Calculated properties

Sc6Se3Te2O (C2/m) | LDA (remark: doubtful: it includes the strain energy of another functional's geometry) | energy of mixing from Sc2SeTe and Sc2SeO in the R-3m structure: 100.3 meV/atom